Simulation summary

crystal, system, method, remark, result
wurtzite Al0.67Sc0.33N doped with 8.33% B on the cation sites, "σ = 0, monodomain, single SQS configuration, Al28Sc16B4N48", r²SCAN, the same calculation in r2SCAN+rVV10 missed its lab check, "piezo coefficient d33 18.7 pm/V; piezo coefficient d31 -6.7 pm/V; piezo coefficient d15 -2.5 pm/V; effective d33,f of a film clamped by its substrate, along c 10.37 pm/V"
"Pca2₁ HfO2 with 12.5% Bi on cation sites, compensated by vacancies on 3.12% of O sites", "stress-free, one Hf28Bi4O62 SQS, monodomain, 1 = long axis, 3 = polarization direction with fluorite as the nonpolar reference", LDA, not checked against measurements, "piezo coefficient d33 -4.1 pm/V; piezo coefficient d31 -4.6 pm/V; piezo coefficient d32 -4.9 pm/V; piezo coefficient d15 -16.9 pm/V; piezo coefficient d24 8.0 pm/V; effective d33,f of a film clamped by its substrate, along c -6.88 pm/V"
wurtzite Zn0.67Mg0.33O with uncompensated vacancies on 4.17% of the O sites, "stress-free, one quasi-random Zn32Mg16O46 cell, single domain", r²SCAN, the same calculation in r2SCAN+rVV10 missed its lab check, "piezo coefficient d33 14.1 pm/V; piezo coefficient d31 -6.1 pm/V; piezo coefficient d15 -8.4 pm/V; effective d33,f of a film clamped by its substrate, along c 7.56 pm/V"
polar o-ZrO2 co-doped on the cation sublattice with Y (12.5%) and W (6.25%), "stress-free, one Zr26Y4W2O64 SQS, monodomain, 1 = long axis, 3 = polarization direction with fluorite as the nonpolar reference", GGA-PBEsol, not checked against measurements, "piezo coefficient d33 -3.0 pm/V; piezo coefficient d31 -4.2 pm/V; piezo coefficient d32 -3.0 pm/V; piezo coefficient d15 -4.2 pm/V; piezo coefficient d24 9.6 pm/V; effective d33,f of a film clamped by its substrate, along c -5.24 pm/V"
wurtzite AlN co-doped with Mg (8.33% of cation sites) and V (4.17% of cation sites), "σ = 0, monodomain, single SQS configuration, Al42Mg4V2N48", GGA-PBEsol, the same calculation in r2SCAN+rVV10 missed its lab check, "piezo coefficient d33 7.4 pm/V; piezo coefficient d31 -3.0 pm/V; piezo coefficient d15 -3.0 pm/V; effective d33,f of a film clamped by its substrate, along c 5.30 pm/V"
polar o-Hf0.5Zr0.5O2 co-doped on the cation sublattice with Al (6.25%) and Ta (6.25%), "stress-free, one Hf14Zr14Al2Ta2O64 SQS, monodomain, 1 = long axis, 3 = polarization direction with fluorite as the nonpolar reference", LDA, not checked against measurements, "piezo coefficient d33 -2.8 pm/V; piezo coefficient d31 -3.0 pm/V; piezo coefficient d32 -2.1 pm/V; piezo coefficient d15 -3.2 pm/V; piezo coefficient d24 9.4 pm/V; effective d33,f of a film clamped by its substrate, along c -4.39 pm/V"
wurtzite GaN co-doped with Zn (8.33% of cation sites) and Ge (8.33% of cation sites), "σ = 0, monodomain, single SQS configuration, Ga40Zn4Ge4N48", HSE, the same calculation in r2SCAN+rVV10 missed its lab check, "piezo coefficient d33 2.6 pm/V; piezo coefficient d31 -1.3 pm/V; piezo coefficient d15 -2.9 pm/V; effective d33,f of a film clamped by its substrate, along c 1.88 pm/V"
polar orthorhombic (Pca21) ZrO2 with Zn on 3.12% of the cation sites and compensating vacancies on 1.56% of the O sites, "stress-free, one quasi-random Zr31ZnO63 cell, single domain, axis 1 the long one and 3 along the polarization as counted from fluorite", GGA-PBEsol, not checked against measurements, "piezo coefficient d33 -2.0 pm/V; piezo coefficient d31 -2.5 pm/V; piezo coefficient d32 -3.5 pm/V; piezo coefficient d15 -2.9 pm/V; piezo coefficient d24 9.8 pm/V; effective d33,f of a film clamped by its substrate, along c -3.97 pm/V"